compound, symmetry, system, functional, absolute value of the energy difference with respect to the NaCl-type structure in the random-phase approximation [meV per atom]
LiBr, F-43m, type: rock salt, derived from the RPA on a second structure type (on r²SCAN's orbitals), 4